Computed values

crystal; symmetry; method; V/N [A^3/atom]
lead titanium oxide (PbTiO4); Pca21, #29; r2SCAN+rVV10; 11.7
copper hafnium oxide (CuHfO3); P63/mmc, #194; r2SCAN+U; 11.1
lithium holmium cadmium phosphide (LiHoCdP2); P3m1, #156; DFT (r2SCAN); 20.1
BaHfO4; P42/mmc, #131; r2SCAN+U; 13.1